crystal & symmetry & case & method & remark & result \\
\hline
BaTiO3 & P4mm & brittle cleavage parallel to the (110) crystallographic plane, tetragonal perovskite, split-plane cut with one layer's atoms apportioned to the two halves, both faces O-terminated & DFT-r2SCAN & not checked against measurements; in r2SCAN the structure is unstable, or nearly so, even before it's strained; may depend on the slab's thickness & relaxed work of separation (both faces together, in the 1×1 cell) 2.42 J/m² \\
the reaction Al(hfac)Cl2* → AlCl2* + hfac* on Al/Cu-terminated η2-CuAl(001) (axes b < c < a) & - & hfac: hexafluoroacetylacetonate & rev-vdW-DF2 & - & Al-O distance in the transition state (breaking bond) 4.89 Å; magnitude of the transition state's imaginary frequency (rigid slab) 89 cm-1; net Bader charge on the adsorbate in the transition state -2.84 e; zero-point correction to the forward barrier -0.06 eV \\